Simulation summary

Pb4S3Se2Sr in Immm was studied in MACE-MPA-0 (machine-learned potential), where its formation energy equals -0.85 eV atom⁻¹.
Within PET-MAD-S 1.6 (machine-learned potential), HfV3C2N2 in Pmmm is found to have a formation energy of -0.99 eV atom⁻¹.
In2Sc2Zr in I4/mmm was studied in r²SCAN, where its formation energy equals -0.18 eV atom⁻¹.
Within r2SCAN-L, HgZn2CdTe4 in Pm (remark: doubtful: it includes the strain energy of another functional's geometry) is found to have a formation energy of -0.42 eV atom⁻¹.
Ag4Hf3Sc in I4mm was studied in PBEsol, where its formation energy equals -0.16 eV atom⁻¹.
Within r²SCAN, BaRh2Ga in R-3m is found to have a formation energy of -0.51 eV atom⁻¹.
Within LDA, IrO4Ta in I41md (remark: doubtful: it includes the strain energy of another functional's geometry) is found to have a formation energy of -2.22 eV atom⁻¹.
Within HSE06, MgPt2Si in I4/mmm is found to have a formation energy of -0.69 eV atom⁻¹.
Within TPSS, Ga2Mg6Pt in P-62m (remark: doubtful: it includes the strain energy of another functional's geometry) is found to have a formation energy of -0.33 eV atom⁻¹.
Within r2SCAN+rVV10, AuH2Ti2 in I4/mmm is found to have a formation energy of -0.49 eV atom⁻¹.
Within r²SCAN, CsLiS in R-3m is found to have a formation energy of -1.20 eV atom⁻¹.
Hf2N4TaZr in Pmm2 was studied in r2SCAN+SOC, where its formation energy equals -1.69 eV atom⁻¹.
Within PBEsol, PtRh2Zn in Cmmm is found to have a formation energy of -0.19 eV atom⁻¹.
Within PBEsol, C6NbTiW4 in P-6m2 is found to have a formation energy of -0.24 eV atom⁻¹.
Al4BaGeSi2 in P4/mmm was studied in SG4, where its formation energy equals -0.12 eV atom⁻¹.
Hg3MgSe3Te in Pmm2 was studied in TPSS, where its formation energy equals -0.44 eV atom⁻¹.
Within r²SCAN, BeS3Se2Zn4 in R3m is found to have a formation energy of -0.93 eV atom⁻¹.
AsGeV6 in Pm-3 was studied in LDA (remark: doubtful: it includes the strain energy of another functional's geometry), where its formation energy equals -0.46 eV atom⁻¹.
CuNbNi2 in I4/mmm was studied in MACE-MPA-0 (machine-learned potential), where its formation energy equals -0.16 eV atom⁻¹.
Experiment gives SrO (Fm-3m) a formation enthalpy of -141.1 kcal/mol (298 K). rock salt strontium monoxide in Fm-3m was studied in RPA@r2SCAN, where its formation energy equals -3.03 eV atom⁻¹.
Within r²SCAN, cadmium carbodiimide in I-42d is found to have a formation energy of 0.01 eV atom⁻¹.
Within LDA, Ca2HSb in P4/nmm is found to have a formation energy of -1.02 eV atom⁻¹.
Within HSE06, AsCd2Ge2P3 in C2 is found to have a formation energy of -0.16 eV atom⁻¹.
Cl6CsNa2Rh in R-3 was studied in r²SCAN, where its formation energy equals -1.65 eV atom⁻¹.
Within MS2, AsAuTe in Cm (remark: doubtful: it includes the strain energy of another functional's geometry) is found to have a formation energy of 0.00 eV atom⁻¹.
BaAu2HfSe3S in P1 was studied in BEEF-vdW, where its formation energy equals -1.06 eV atom⁻¹.
Within PBEsol, C2SSc4Zn in P-6m2 is found to have a formation energy of -0.88 eV atom⁻¹.
Within HSE06, MoNScSn in P-6m2 (remark: doubtful: it includes the strain energy of another functional's geometry) is found to have a formation energy of -0.72 eV atom⁻¹.
Within PET-OMat-S (machine-learned potential), Au2In in Cmc21 (remark: doubtful: it relaxed to a cell whose proportions differ from the given one's by over 8%) is found to have a formation energy of -0.17 eV atom⁻¹.
Within r2SCAN+rVV10, CdI6InTl in P312 is found to have a formation energy of -0.89 eV atom⁻¹.
Within PBEsol, Al3NiPdPtZr3 in P-6 is found to have a formation energy of -0.84 eV atom⁻¹.
Within r²SCAN, Bi4Cs3Mg4Rb in I4mm is found to have a formation energy of -0.63 eV atom⁻¹.